Crystal & System & Functional & Remark & Result \\
\hline
gallium zinc oxide (amorphous, 1 Ga per 2 Zn) & Ga atom (neighbours O at 1.81, 1.84 and 1.99 Å; nearest metal Zn at 2.68 Å; 1.67 Å from the defect) with the most spin in its sphere at an O vacancy holding one H (charge 0; as H on metal; the missing O was bonded to 3 Ga; nearest metals Ga at 1.7 Å, Ga at 1.9 Å, Ga at 2.1 Å, Zn at 2.6 Å and Zn at 3.4 Å) & HSE06 on r²SCAN geometries & a learned potential made the glass; it may ionize in a larger cell; this form is never the stable one in HSE06 & s contribution to the local spin moment in the PAW sphere 0.115 electrons; p-orbital spin population in the atom's PAW sphere 0.110 electrons; local d spin magnetization in the PAW sphere 0.011 electrons \\
amorphous In-Ga-Zn-O (In:Ga:Zn = 1:4:1) & Ga atom (neighbours O at 1.89, 1.89, 1.92, 2.01 and 2.02 Å; H at 2.14 Å; nearest metal Ga at 2.91 Å; 2.14 Å from the defect) at interstitial H (charge 0; as H on metal; nearest metals Zn at 2.0 Å, Ga at 2.1 Å, Ga at 2.6 Å, Ga at 2.9 Å and Ga at 3.2 Å) & HSE06 on r²SCAN geometries & a learned potential made the glass; this form is never the stable one in HSE06 & s contribution to the local spin moment in the PAW sphere -0.005 electrons; p-orbital spin population in the atom's PAW sphere -0.004 electrons; local d spin magnetization in the PAW sphere 0.007 electrons \\
amorphous InGaZnO4 & In atom (neighbours O at 2.11, 2.12 and 2.19 Å; H at 1.98 Å; nearest metal Zn at 2.99 Å; 1.94 Å from the defect) with the most spin in its sphere at an O vacancy holding one H (charge 0; as H on metal; the missing O was bonded to 2 In and 1 Zn; nearest metals In at 1.9 Å, In at 2.2 Å, Zn at 2.4 Å, Ga at 3.4 Å and Ga at 3.6 Å) & HSE06 on r²SCAN geometries & a learned potential made the glass; it may ionize in a larger cell; this form is never the stable one in HSE06 & s contribution to the local spin moment in the PAW sphere 0.189 electrons; p-orbital spin population in the atom's PAW sphere 0.056 electrons; local d spin magnetization in the PAW sphere 0.004 electrons \\
gallium zinc oxide (amorphous, 5 Ga per 1 Zn) & O atom (neighbours Ga at 1.81 Å (which has 5 O), Ga at 1.81 Å (4 O), Ga at 2.28 Å (4 O); 4.45 Å from the defect) at an O vacancy holding one H (charge 0; as H on metal; the missing O was bonded to 3 Ga; nearest metals Ga at 1.8 Å, Ga at 1.9 Å, Ga at 2.3 Å, Ga at 2.9 Å and Ga at 3.3 Å) & HSE06 on r²SCAN geometries & a learned potential made the glass; this form is never the stable one in HSE06 & s contribution to the local spin moment in the PAW sphere 0.004 electrons; p-orbital spin population in the atom's PAW sphere 0.039 electrons \\
gallium zinc oxide (amorphous, 1 Ga per 1 Zn) & Zn atom (neighbours O at 1.97, 1.99, 1.99 and 2.04 Å; nearest metal Ga at 2.77 Å; 5.29 Å from the defect) at an O vacancy (charge +1; the missing O was bonded to 2 Ga and 1 Zn; nearest metals Ga at 1.5 Å, Ga at 2.0 Å, Zn at 2.1 Å, Ga at 3.3 Å and Ga at 3.4 Å) & LAK on r²SCAN geometries & a learned potential made the glass; this form is never the stable one in HSE06 & s contribution to the local spin moment in the PAW sphere 0.003 electrons; p-orbital spin population in the atom's PAW sphere 0.002 electrons; local d spin magnetization in the PAW sphere 0.001 electrons \\
amorphous In-Ga-Zn-O (In:Ga:Zn = 2:1:3) & Zn atom (neighbours O at 1.88, 1.93 and 1.99 Å; H at 1.61 Å; nearest metal In at 2.94 Å; 1.61 Å from the defect) at interstitial H (charge 0; as H on metal; nearest metals Zn at 1.6 Å, Zn at 1.7 Å, Zn at 1.9 Å, Zn at 3.2 Å and Zn at 3.2 Å) & HSE06 on r²SCAN geometries & a learned potential made the glass; the structure isn't a minimum in HSE06; this form is never the stable one in HSE06 & s contribution to the local spin moment in the PAW sphere 0.007 electrons; p-orbital spin population in the atom's PAW sphere 0.033 electrons; local d spin magnetization in the PAW sphere 0.042 electrons \\
indium zinc oxide (amorphous, 2 In per 1 Zn) & In atom (neighbours O at 2.08, 2.15, 2.18, 2.20, 2.26 and 2.31 Å; nearest metal Zn at 3.03 Å; 4.94 Å from the defect) at an O vacancy (charge +1; the missing O was bonded to 4 In; nearest metals In at 2.0 Å, In at 2.3 Å, In at 2.4 Å, In at 2.8 Å and Zn at 3.7 Å) & r²SCAN & a learned potential made the glass; the structure isn't a minimum in HSE06; it may ionize in a larger cell; this form is never the stable one in HSE06 & s contribution to the local spin moment in the PAW sphere 0.002 electrons; p-orbital spin population in the atom's PAW sphere 0.000 electrons; local d spin magnetization in the PAW sphere 0.000 electrons \\
amorphous In-Ga-Zn oxide (In:Ga:Zn = 1:3:2) & O atom (neighbours Zn at 1.99 Å (which has 4 O), Ga at 2.06 Å (5 O), In at 2.22 Å (5 O), In at 2.39 Å (4 O); 3.49 Å from the defect) at an O vacancy holding one H (charge 0; as H on metal; the missing O was bonded to 1 In, 1 Ga and 1 Zn; nearest metals Zn at 1.9 Å, In at 2.2 Å, Ga at 2.9 Å, Zn at 3.3 Å and Zn at 3.7 Å) & HSE06 on r²SCAN geometries & a learned potential made the glass; this form is never the stable one in HSE06 & s contribution to the local spin moment in the PAW sphere 0.006 electrons; p-orbital spin population in the atom's PAW sphere 0.055 electrons \\